formula & system & theory & remark & net Rh deposition per ALD cycle at 400 °C [atoms/nm²] \\
\hline
plasma-free ALD of Rh onto Rh(211) from (η5-MeC5H4)Rh(η4-1,3-C6H8), O3 and H2, dosed in that order & doses: 10 Pa for 2 s then 100 Pa for 10 s then 100 Pa for 10 s, with 5 s purges, chd: 1,3-cyclohexadiene & a mean-field microkinetic model on RPBE//rev-vdW-DF2 (worse than guessing on published processes) & this model missed its lab check; every site acts as a step edge in the model; the precursor already loosens a ligand as it lands; the model has no sink for the precursor's carbon, so any that stays limits growth; etching; that may be false, as this functional puts deposition too far uphill; the outcome rests on a by-product's vapour pressure, which is very unsure; etching may be this functional's error & -2.7 \\